DFT results

Compound & System & Method & Remark & Segregation energy from a substitutional site in bulk Mo (negative if bound) (most stable site) [eV] \\
\hline
Cr-doped Σ13 (510)[001] symmetric tilt grain boundary in bcc Mo & one solute atom per 0.76 nm² & RPBE & the same calculation in r2SCAN missed its lab check & -0.43 \\